Calculated properties

Compound, Symmetry, Case, Method, Mean in-plane tensile surface stress [N/m]
(001)-oriented ε-AuSn2 surface, -, "Sn-terminated, with Au beneath", DFT-r2SCAN, 0.3
(10-11)-oriented Mg4PdPt2Ag surface, #166, "terminated by a half layer of Ag, with Mg beneath", DFT-r2SCAN, 1.3
(10-11)-oriented Y5Pt3 surface, #193, "terminated by a half layer of Y, with Pt beneath", DFT-r2SCAN, 0.8
(111)-oriented Ba4InIrO8 surface, #65, "O-terminated, with 2 Ba beneath", DFT-r2SCAN, 0.4
(001)-oriented MnIr2Te6 surface, #12, "terminated by a half layer of Mn, with Te beneath", DFT-r2SCAN, 0.1
Zn4InGaO7, P63/mmc, "(11-20) surface, ending in Zn4InGaO7 over Zn4InGaO7", DFT-r2SCAN, 0.4
(100)-oriented Ag5SiO4 surface, #58, "terminated by 2 Ag, with Ag2O beneath", DFT-r2SCAN, -0.4
(100)-oriented Co2Ni surface, #63, "terminated by a half layer of Ni, with Co beneath", DFT-r2SCAN, 1.6
(112)-oriented DyFe2SiC surface, #63, "Fe-terminated, with Si beneath", DFT-r2SCAN, 0.9
(100)-oriented CoRhAs surface, #62, "Rh-terminated, with Co beneath", DFT-r2SCAN, 0.2
Y6GaAl2, Immm, "(101) surface, ending in half a plane of Ga over Y", DFT-r2SCAN, 0.3
LaIrGe2, Cmcm, "(010) surface, ending in Ge over La", DFT-r2SCAN, 0.1